Simulation summary

r2SCAN run on Co2GaAl [No. 187] finished: mass density = 7.16 g/cm3, cohesive energy per atom = 4.13 eV atom⁻¹, electronic density of states at the Fermi level N(EF) = 0.387 per eV per atom
r2SCAN run on Al2NbO5 [No. 194] finished: magnetic moment per atom = 0.01 μ_B/atom